Simulation summary

ScHfS (space group P4/nmm) | r2SCAN | resistivity times mean free path, ρλ (along c): 25.29 10⁻¹⁶ Ω m²
Ni2CuAl3 (space group P-3m1) | MACE-MPA-0 (machine-learned potential) | energy of formation: -0.51 eV per atom